Calculations on Er2Ni21B6 (Fm-3m) with DFT-r2SCAN yield a states at the Fermi level of 0.51 per eV per atom.
Calculations on magnesium iron hydride (Fm3̄m) with DFT-r2SCAN yield a mean electron mass of 0.91 m_e.
Calculations on CaZnGa (C2/m) with DFT-r2SCAN yield a mean Bader charge (Ca) of 1.35 e, a mean Bader charge (Zn) of -0.56 e and a mean Bader charge (Ga) of -0.79 e.
With r2SCAN+rVV10, we obtain for ZnGdCsTe₂Se (Cmcm) a computed least direct gap of 1.70 eV and a computed band gap with spin-orbit coupling of 1.55 eV.
Calculations on Mn2P2O7 (P21/c) with r2SCAN+U yield a bulk modulus of 116 GPa.
Calculations on nitronium tetranitratoaurate (P2₁/c) with r2SCAN+rVV10 shifted to the HSE06 gap yield a refractive index at long wavelengths of 1.83, an electronic permittivity of 3.36, a refractive index at 589 nm of 1.89, a birefringence at long wavelengths of 0.106, a birefringence at 589 nm of 0.137 and a Abbe number of 17.
With DFT-r2SCAN, we obtain for platinum(II) sulfate (P4₂/m) a hole mass (in the ab plane) of 2.5 m_e and a hole mass (along c) of 7.5 m_e.
Calculations on PdCu3Zn4 (P4/mmm) with DFT-r2SCAN yield a wavelength (dip in reflectance) of 440 nm and a reflectance (dip in reflectance) of 27 %.